formula  space group  observed  theory  remark  heat of formation [eV/atom]
trigonal Sn3S5Se  P3m1  -  LDA  doubtful: it includes the strain energy of another functional's geometry  -0.48
SrZrO3  P4mm  SrZrO3 (Pnma): formation enthalpy = -422.6 kcal/mol (298 K)  PBEsol  doubtful: it includes the strain energy of another functional's geometry  -3.36
tetragonal B7N6As  I-4m2  -  PBEsol  -  -0.89
rhombohedral Mo3CrRb2O12  R-3m  -  PBE+U  -  -2.09
orthorhombic AlTa  Cmmm  AlTa (phase not stated): formation enthalpy = -19.2 kcal/mol (298 K)  PBEsol  -  -0.23
CaCu2P2  I4/mmm  -  PBEsol  -  -0.62
rhombohedral InYO3  R32  -  PBE  -  -2.50
tetragonal InScN2  P4/mmm  -  PET-OMat-S (machine-learned potential)  -  -0.79
defect chalcopyrite Ga2HgS4  -  -  r2SCAN  doubtful: it includes the strain energy of another functional's geometry  -0.67
monoclinic HfCSi4N8  Pm  -  PET-OMAD-S (machine-learned potential)  -  -0.77
K2LiMnF6  Fm-3m  -  PBEsol  -  -2.75
hexagonal B2NSb  P-6m2  -  PET-OMAD-S (machine-learned potential)  doubtful: it includes the strain energy of another functional's geometry  1.59
tetragonal MgSrTe2  P4/mmm  -  AM05  -  -1.12
orthorhombic TaTiGeSi3  C222  -  PBE  doubtful: it includes the strain energy of another functional's geometry  -0.44
PdAgCuSb  P3m1  -  PET-OMAD-S (machine-learned potential)  -  0.11
cubic GaPtLi2  F-43m  -  PET-OMAD-S (machine-learned potential)  -  -0.64